Computed values

| Crystal | Symmetry | Functional | Bulk modulus B_0 [GPa] |
|---|---|---|---|
| V16Mg3CuO36 | P1, #1 | r2SCAN+U | 74 |
| In4GeSb2Te | I-42m, #121 | r2SCAN+rVV10 | 45 |